DFT results

HSE06 predicts that La6Pd9Au3Si2Sb10 [P1] (middle pair) (remark: doubtful: it includes the strain energy of another functional's geometry) has a pair association energy (negative favors association) of -0.027 eV.

MS1 gives Na3Sr3La3O2F16 [P1] (close pair) (remark: doubtful: it includes the strain energy of another functional's geometry) a pair association energy (negative favors association) of -1.330 eV.

r2SCAN gives Sr4Zn3SF13 [Pm] (pair in the close arrangement) (remark: doubtful: the reference from which the result counts may be unsound) a pair association energy (negative favors association) of -1.107 eV.

r2SCAN+SOC predicts that ScTi7In2C4P2 [Cm] (pair in the close arrangement) (remark: doubtful: it includes the strain energy of another functional's geometry) has a pair association energy (negative favors association) of 0.214 eV.

rVV10+U predicts that Zn8CdSe9 [P1] (far pair) (remark: doubtful: it includes the strain energy of another functional's geometry) has a pair association energy (negative favors association) of -0.013 eV.

HSE06 predicts that Au3Cu12Zn10Ag2 [Fmm2] (middle pair) (remark: doubtful: it includes the strain energy of another functional's geometry) has a pair association energy (negative favors association) of -0.113 eV.

MACE-MPA-0 (machine-learned potential) gives Mg25Mn2Se27 [I-4m2] (middle pair) a pair association energy (negative favors association) of 0.006 eV.

PBEsol+D3 predicts that Bi3Sb3O3AsS5 [Cmm2] (middle pair) (remark: doubtful: it includes the strain energy of another functional's geometry) has a pair association energy (negative favors association) of 0.712 eV.

r2SCAN+SOC predicts that SnPd7Te8 [P3m1] (close pair) (remark: doubtful: it includes the strain energy of another functional's geometry) has a pair association energy (negative favors association) of -0.253 eV.

HSE06 predicts that Hf9Zr3N5F [P-1] (close pair) (remark: doubtful: it includes the strain energy of another functional's geometry) has a pair association energy (negative favors association) of -0.057 eV.

r2SCAN+SOC predicts that Nb4TaIr11 [Ama2] (far pair) (remark: doubtful: it includes the strain energy of another functional's geometry) has a pair association energy (negative favors association) of 0.020 eV.

GFN1-xTB (tight binding) gives Ti8AlS9 [Cc] (middle pair) (remark: doubtful: it includes the strain energy of another functional's geometry) a pair association energy (negative favors association) of 0.942 eV.

SevenNet-l3i5 (machine-learned potential) gives SrHf14Si9 [C2/m] (middle pair) a pair association energy (negative favors association) of -0.200 eV.

r2SCAN+rVV10 predicts that Ca4Y7PbO16 [Cm] (pair in the close arrangement) has a pair association energy (negative favors association) of -0.738 eV.

HSE06 gives WSi5C5N [P1] (middle pair) (remark: doubtful: it includes the strain energy of another functional's geometry) a pair association energy (negative favors association) of -0.051 eV.

MACE-MPA-0 (machine-learned potential) gives Hg2Zn6SeS7 [P1] (middle pair) a pair association energy (negative favors association) of 0.128 eV.

HSE06 predicts that LaPd4Zn7Ga [Cm] (close pair) (remark: doubtful: it includes the strain energy of another functional's geometry) has a pair association energy (negative favors association) of -0.093 eV.

PBEsol+D3(BJ) predicts that ordered In1.5Ga10.5Te5BrS6 [P31m] (middle pair) (remark: doubtful: it includes the strain energy of another functional's geometry) has a pair association energy (negative favors association) of 0.206 eV.

PBEsol+D3(BJ) gives Ag2Cu4O7F [C2] (two widely spaced dopants) (remark: doubtful: it includes the strain energy of another functional's geometry) a pair association energy (negative favors association) of -0.075 eV.

r2SCAN+SOC predicts that Pd7SeTe8 [P3m1] (pair in the close arrangement) (remark: doubtful: it includes the strain energy of another functional's geometry) has a pair association energy (negative favors association) of -0.247 eV.

vdW-DF3-opt1 gives W3AgRh8 [P1] (far pair) (remark: doubtful: it includes the strain energy of another functional's geometry) a pair association energy (negative favors association) of 0.029 eV.

SevenNet-l3i5 (machine-learned potential) predicts that Ca4Al5NiO13 [P-42c] (middle pair) (remark: doubtful: the cell, or its vacuum, may be too small for this result) has a pair association energy (negative favors association) of 0.267 eV.

vdW-DF2 predicts that Nb9Te16Se2 [Cm] (middle pair) (remark: doubtful: it includes the strain energy of another functional's geometry) has a pair association energy (negative favors association) of 0.156 eV.

PBEsol gives PtAu5Sn6Sb6 [R3] (pair in the close arrangement) (remark: doubtful: the reference from which the result counts may be unsound) a pair association energy (negative favors association) of 0.056 eV.

r2SCAN+D3(BJ) gives Ga2Al5SiP2Sb6 [Cm] (pair in the close arrangement) (remark: doubtful: it includes the strain energy of another functional's geometry) a pair association energy (negative favors association) of -0.371 eV.

OFR2 predicts that Mg7AgSi4 [Cm] (middle pair) (remark: doubtful: it includes the strain energy of another functional's geometry) has a pair association energy (negative favors association) of 0.557 eV.

PET-MAD-S 1.6 (machine-learned potential) gives Ir6Cu6Al11Ga [Cm] (far pair) (remark: doubtful: the cells may differ in a second way, such as a distortion that only some of them made, so their differences needn't come from the stated change) a pair association energy (negative favors association) of 0.005 eV.

HSE06 gives Rh6Bi3Te8Se [P1] (far pair) (remark: doubtful: it includes the strain energy of another functional's geometry) a pair association energy (negative favors association) of -0.020 eV.

N12 predicts that Pd9Te16N2 [P1] (middle pair) (remark: doubtful: it includes the strain energy of another functional's geometry) has a pair association energy (negative favors association) of -0.593 eV.

HISS gives Ba7Tl12Zn2S14 [P1] (middle pair) (remark: doubtful: it includes the strain energy of another functional's geometry) a pair association energy (negative favors association) of -0.613 eV.

r2SCAN gives MnMo5Ru2C4N4 [P-3m1] (two widely spaced dopants) (remark: doubtful: the cells may differ in a second way, such as a distortion that only some of them made, so their differences needn't come from the stated change) a pair association energy (negative favors association) of 0.213 eV.

r2SCAN gives Sn6GaGe8C3 [P1] (middle pair) (remark: doubtful) a pair association energy (negative favors association) of 0.004 eV.